Calculated properties

Q: What does r2SCAN meta-GGA give for monoclinic ZrWAl6 [#12]?
A: The volume is 16.0 Å³ per atom.

Q: What does r2SCAN meta-GGA give for alpha-dicobalt silicide (013)?
A: The surface energy is 2.08 J/m².

Q: What does r2SCAN meta-GGA give for half-Heusler TiFeSb?
A: The volume is 18.0 Å³ per atom.

Q: What does r²SCAN+rVV10 give for an interstitial hydrogen atom in trigonal platinum dibismuthide [#157]?
A: The binding energy of one added H atom is -0.61 eV, the volume that one added H atom takes up is 3.4 Å³ and the change of the cell's net moment with one H atom added is 0.00 μB.

Task: estimate the r2SCAN meta-GGA result for trigonal Sr2HgIn3 [#156].
Answer: density 6.70 g/cm³, energy above competing phases 29 meV/atom, cohesive energy 2.46 eV/atom and states at Fermi level 0.47 per eV per atom

Q: What does HSE06 hybrid DFT give for rhombohedral Mg2AlCr3S8 [#166]?
A: The calculated least direct gap is 3.14 eV.

Q: What does r2SCAN meta-GGA give for orthorhombic DyRhZn [#62]?
A: The energy of formation is -0.79 eV per atom.

Task: estimate the r2SCAN meta-GGA result for Cu3Au-type VIr3.
Answer: mean energy of a set of vacancies 2.64 eV